(100)-oriented orthorhombic CsRbSbTl surface (Imm2), 9.2 Å thick layer | DFT (PBEsol) | E_vac − E_VBM: 2.25 eV
Cu2HgGeSe2Te2 (Fmm2), (110) surface, 6.0 Å film | r2SCAN meta-GGA | E_vac − E_VBM: 5.31 eV
Cl3Li2Tl, thin (010)-oriented layer, thickness t ≈ 8 Å (ordered-cell indices), Cs substitution at the outermost Tl sites | r2SCAN meta-GGA | E_vac − E_VBM: 6.07 eV
(010)-oriented monoclinic CdPb3SSe3 surface (Cm), 6.3 Å thick layer | HLE16 | E_vac − E_VBM: 5.64 eV